Calculated properties

- Ca2GaIrO6 (P21/c, #14): DFT (r2SCAN) Curie–Weiss θ -59 K
- C16H18Cu3N2O18P4 (P-1, #2): r²SCAN+rVV10 formation energy -0.80 eV/atom
- Rb2CeErSe4 (P2/m, #10): r²SCAN+rVV10 mean atomic volume 31.2 Å^3/atom
- Ti2AgAl (P4/mmm, #123): DFT (r2SCAN) calculated energy band gap 0.00 eV
- CaNiAlSi2 (I-4m2, #119): DFT (r2SCAN) magnitude of e²qQ/h at the Ni site 1.93 MHz, maximum nickel nuclear quadrupole resonance (NQR) frequency 0.964 MHz, EFG tensor eigenvalue V_zz for Al -0.92 ×10²¹ V/m², η_Q(Al) 0.00, magnitude of e²qQ/h at the Al site 3.27 MHz, maximum aluminum nuclear quadrupole resonance (NQR) frequency 0.981 MHz
- KTlNpCl6 (P-31c, #163): r²SCAN+U occupation n_5f per Np atom 3.8, band center ε_5f − E_VBM of occupied Np states -0.87 eV, occupation n_3p per Cl atom 5.4, band center ε_3p − E_VBM of occupied Cl states -1.61 eV
- Sc11Pt4Al9 (Cmmm, #65): DFT (r2SCAN) perceptual lightness L* 79, a* value 0.00, b* coordinate in CIELAB colour space 1, chroma (C*_ab) 1
- Hf2ZrGaN (Cmcm, #63): DFT (r2SCAN) formation energy -1.15 eV/atom
- HoRhGe2 (Immm, #71): DFT (r2SCAN) mean atomic volume 18.6 Å^3/atom
- ScW2Mn9 (C2): DFT (r2SCAN) DOS at E_F 0.71 per eV per atom
- Ni3PtSi4 (Pm, #6): DFT (r2SCAN) nickel 3d density of states at the Fermi energy per eV per nickel atom 0.29, platinum 5d density of states at the Fermi energy per eV per platinum atom 0.15, silicon 3p density of states at the Fermi energy per eV per silicon atom 0.19
- vanadium(IV) carbonate (P21/c, #14): r²SCAN+U formation energy -1.74 eV/atom
- K2Ag2ThTe4 (C2/m, #12): r²SCAN+rVV10 shifted to the HSE06 gap refractive index extrapolated to infinite wavelength 2.68, electronic contribution to the dielectric constant 7.20, refractive index at 589 nm 3.13, long-wavelength birefringence 0.129, Δn at 589 nm 0.275, absorption threshold for vertical transitions at α = 1 μm⁻¹ 1.96 eV
- RuPtGa2 (P4/mmm, #123): DFT (r2SCAN) imaginary dielectric function ε_2 (interband only) at 3 eV 13, imaginary dielectric function ε_2 (interband only) at 5 eV 8.3
- Ca3Cu2O4F2 (I4/mmm): hybrid DFT (HSE06) calculated energy band gap 2.80 eV
- Mg3HfRh4 (P4/mmm, #123): DFT (r2SCAN) (remark: metallic, and in good metals electrons carry most of the heat) bulk modulus divided by modulus of rigidity 1.94, longitudinal sound velocity 5.22 km s⁻¹, S-wave velocity V_S 2.89 km s⁻¹, mean acoustic wave velocity 3.22 km s⁻¹, Debye temperature 386 K, theoretical minimum κ_L 0.99 W/mK
- Ti2Pt2GaBi (I-42d, #122): DFT (r2SCAN) d_NN(Ti–Pt) 2.54 Å, d_NN(Pt–Ga) 2.60 Å, d_NN(Pt–Bi) 2.74 Å
- Y6NiIn2 (P-62m, #189): DFT (r2SCAN) EFG tensor eigenvalue V_zz for Ni 8.14 ×10²¹ V/m², η_Q(Ni) 0.00, magnitude of e²qQ/h at the Ni site 31.9 MHz, maximum nickel nuclear quadrupole resonance (NQR) frequency 15.9 MHz, EFG tensor eigenvalue V_zz for In 17.7 ×10²¹ V/m², η_Q(In) 0.00
- Nd2Fe12P7 (P-6, #174): DFT (r2SCAN) ω_p 0.95 eV, root-mean-square Fermi velocity 0.95 ×10⁵ m/s, resistivity–mean free path product (ρλ) 57.1 ×10⁻¹⁶ Ω m², minimum plasma energy ħω_p 0.84 eV, largest intraband plasma frequency 1.13 eV, resistivity × MFP along the best axis 41.4 ×10⁻¹⁶ Ω m²
- KPuO2(NO3)3 (C2/c, #15): DFT (r2SCAN) magnetization M 0.12 Bohr magnetons per atom
- pyrochlore neodymium ruthenate: DFT (r2SCAN) EFG tensor eigenvalue V_zz for Ru -17.4 ×10²¹ V/m², η_Q(Ru) 0.04, magnitude of e²qQ/h at the Ru site 194 MHz, maximum ruthenium nuclear quadrupole resonance (NQR) frequency 58.1 MHz
- Cu4Ag3 (C2/m, #12): DFT (r2SCAN) imaginary dielectric function ε_2 (interband only) at 3 eV 5.5, imaginary dielectric function ε_2 (interband only) at 5 eV 4.3
- CsRbMnF6 (F-43m, #216): hybrid DFT (HSE06) calculated minimum direct energy gap 5.74 eV
- CoInF5 (C2/c, #15): r²SCAN+U energy above the hull (EAH) 32 meV atom⁻¹, crystallographic density D_x 4.68 g/cc
- ZnCr2GeO6 (R3, #146): r²SCAN+U electron DOS effective mass 2.8 m_e, electron effective density of states (Nc) at 300 K 1.2e+20 per cm³, energy of the next same-spin conduction band above the lowest conduction band 0.36 eV, absolute energy difference between the majority- and minority-spin conduction band edges 0.57 eV, hole mass 7.2 m_e, m_dh* 12 m_e
- MgFe2SbO6 (P1): hybrid DFT (HSE06) calculated minimum direct energy gap 2.20 eV, calculated E_g^SOC 1.44 eV
- MgBe2Te3 (Cc): r²SCAN+rVV10 second-order elastic constant C44 26.1 GPa, second-order elastic constant C55 23.0 GPa, second-order elastic constant C66 29.3 GPa, second-order elastic constant C15 8.7 GPa, second-order elastic constant C25 -6.8 GPa, second-order elastic constant C35 -0.4 GPa
- La3YS6 (R-3, #148): r²SCAN+rVV10 bulk modulus divided by modulus of rigidity 3.40, longitudinal sound velocity 4.69 km s⁻¹, S-wave velocity V_S 2.15 km s⁻¹, mean acoustic wave velocity 2.43 km s⁻¹, Debye temperature 236 K, theoretical minimum κ_L 0.53 W/mK
- Cd2PtPuO6 (C2/m, #12): DFT (r2SCAN) formation energy -1.68 eV/atom
- BaAu5Sn2 (Immm, #71): DFT (r2SCAN) energy width ΔE of the hyperbolic window 0.00 eV, mean interband ε″ (800–2500 nm) 32
- InTiS2 (P3m1, #156): r²SCAN+rVV10 mean atomic volume 20.8 Å^3/atom
- TaNi3 (Pmmn): DFT (r2SCAN) ρλ along the worst axis 24.8 ×10⁻¹⁶ Ω m²